intermetallic Mg$_3$Zn$_2$Sn in P4/mmm, (110) face, 9.4 Å film by PBEsol => work function 3.77 eV
Nb3Ru4Al in P4/mmm, (110) surface, 8.7 Å film by PBEsol => work function 4.49 eV
tin bismuth selenide Sn$_5$BiSe$_6$ in C2/m, (010) face, 18.6 Å film by r2SCAN+SOC => work function 3.96 eV
Sc$_2$SiS in R$\bar{3}$m, (11$\bar{2}$0) face, 5.5 Å film by PBEsol => work function 3.95 eV
CaCdPb in P-62m, (10-10) surface, 20.0 Å film by LDA => work function 2.85 eV
intermetallic Mg$_3$YCu$_3$ in P6$_3$/m, (0001) face, 4.4 Å film by SOGGA => work function 4.00 eV
intermetallic ZrTi$_2$Nb$_6$ in C2/m, (001) face, 14.0 Å film by r2SCAN+SOC => work function 4.48 eV
YbNiGa in Pnma, (001) surface, 14.7 Å film by HSE06 => work function 2.51 eV